Simulation summary

Q: What does r2SCAN+U give for KCo4(PO4)3 (space group Pnnm)?
A: The E$_{f}$ is -2.12 eV atom⁻¹.

Q: What does r2SCAN+rVV10 give for rhombohedral CaYC (space group R3m)?
A: The E$_{f}$ is -0.16 eV atom⁻¹.

Task: estimate the r2SCAN+rVV10 result for orthorhombic BaSnH (space group Cmcm).
Answer: E$_{f}$ -0.66 eV atom⁻¹

Q: What does r2SCAN+rVV10 give for rhombohedral Li$_{2}$Si$_{4}$O$_{9}$ (space group R$\bar{3}$)?
A: The E$_{f}$ is -2.90 eV atom⁻¹.

Task: estimate the optB88-vdW result for monoclinic GeBrCl (space group Pc).
Answer: E$_{f}$ -0.78 eV atom⁻¹

Task: estimate the HSE06+D3 result for cubic Na$_{3}$SF (space group Pm$\bar{3}$m).
Answer: E$_{f}$ -1.90 eV atom⁻¹

Q: What does DFT (PBEsol) give for hexagonal Zr$_{2}$NiAs$_{2}$ (space group P$\bar{6}$m2)?
A: The E$_{f}$ is -1.01 eV atom⁻¹.

Task: estimate the r2SCAN+rVV10 result for trigonal CsTlSO$_{4}$ (space group P$\bar{3}$m1).
Answer: E$_{f}$ -1.72 eV atom⁻¹

Task: estimate the rev-vdW-DF2 result for monoclinic K$_{2}$PdF$_{4}$ (space group C2/m).
Answer: E$_{f}$ -2.27 eV atom⁻¹

Task: estimate the DFT (r2SCAN) result for cubic TaSe$_{2}$ (space group Fd$\bar{3}$m).
Answer: E$_{f}$ -0.86 eV atom⁻¹

Task: estimate the rev-vdW-DF2 result for monoclinic SnICl (space group P2$_{1}$/m).
Answer: E$_{f}$ -0.85 eV atom⁻¹

Q: What does r2SCAN+rVV10 give for NaGe2H2(OH) (space group P-3m1)?
A: The E$_{f}$ is -0.54 eV atom⁻¹.

Task: estimate the r2SCAN+rVV10 result for rhombohedral BiInS$_{2}$ (space group R$\bar{3}$m).
Answer: E$_{f}$ -0.42 eV atom⁻¹

Q: What does hybrid DFT (HSE06) give for YInSb2O8 (space group P2/c, No. 13)?
A: The E$_{f}$ is -1.98 eV atom⁻¹.

Q: What does r2SCAN+rVV10 give for orthorhombic Cs$_{3}$AgAuI$_{5}$ (space group Pnma)?
A: The E$_{f}$ is -1.14 eV atom⁻¹.

Task: estimate the DFT (r2SCAN) result for orthorhombic Ca$_{2}$AgSi$_{3}$ (space group Fmmm).
Answer: E$_{f}$ -0.52 eV atom⁻¹